Task: estimate the LAK on r2SCAN geometries result for β-Ga$_2$O$_3$:Ta (C2/m) with [Ta] = 3.2×10²¹ cm⁻³ (8.33% of the Ga sites) (periodic array of neutral dopants, site beside 6 O, at the undoped r2SCAN lattice, no spin-orbit coupling) (remark: not checked against measurements; dopant states pin the Fermi level, so the carrier count is an estimate).
Answer: mean energy of the third-lowest majority-spin Ta d level in the conduction band (above the valence band edge) 5.47 eV, bottom of the third-lowest majority-spin Ta d level in the conduction band (above the valence band edge) 5.42 eV, top of the third-lowest majority-spin Ta d level in the conduction band (above the valence band edge) 5.62 eV, filling of the third-lowest majority-spin Ta d level in the conduction band 0.0 % and share on Ta of the third-lowest majority-spin Ta d level in the conduction band 73 %